Computed values

amorphous InGaZnO4 generated with a cooling rate of 270 K/ps, O atom (bonded to 2 In and 1 Ga; 3.16 Å from the defect) at interstitial H (charge -1; as H on metal; nearest metals Ga at 1.6 Å, Zn at 3.0 Å, In at 3.0 Å, Zn at 3.1 Å and Ga at 3.2 Å) by r²SCAN (remark: such values missed their lab check; a learned potential made the glass; usually not the lowest form at this charge; includes a lasting rearrangement of the glass) => quadrupole coupling C_Q of ¹⁷O 6.00 MHz, field-gradient asymmetry η 0.30